At the GGA-PBEsol level, MgFeO2 (space group I41/amd) shows an electronic DOS in a window of about ±0.2 eV centered on the Fermi energy of 0.403 states/eV per atom, a spin polarization around the Fermi energy of -81.62 %, a shear modulus (VRH average) of 79.74 GPa, a Young's modulus (Voigt–Reuss–Hill average) of 207.1 GPa, an elastic modulus C<sub>11</sub> of 275.5 GPa and an elastic modulus C<sub>12</sub> of 115.1 GPa.

According to HSE, FeRuZrSc (space group F-43m, no. 216) ((001) biaxial strain, ε = -2.25%) has an electronic DOS in a window of about ±0.2 eV centered on the Fermi energy of 0.367 states/eV per atom, a mean magnitude of the group velocity on the Fermi surface of 7.441 10⁵ m/s, a strain energy per atom of 18.96 meV per atom and a ⟨σ<sub>∥</sub>⟩ (tension positive) of -8.738 GPa.